Q: What does vdW-DF give for the (101) surface of Hf5VRu4 (P4/mmm) (12.6 Å film) (remark: not the ground state; doubtful)?
A: The E_vac − E_F is 3.29 eV.

Q: What does DFT (PBEsol) give for La3PdGa3Ge2 (P-62m)?
A: The elastic stiffness coefficient c33 is 151.2 GPa, the elastic stiffness coefficient c44 is 65.37 GPa and the Poisson's ratio (Voigt–Reuss–Hill average) is 0.293.

Q: What does DFT (r2SCAN) give for a (111) slab of Cu3Sn (Pm-3m, #221) (6.6 Å film) (remark: doubtful)?
A: The E_vac − E_F is 4.59 eV.

Q: What does r2SCAN+D3(BJ) give for a neutral calcium vacancy defect in CaI2 (R-3m, #166) (36-atom cell, I-rich)?
A: The E_f is 1.32 eV.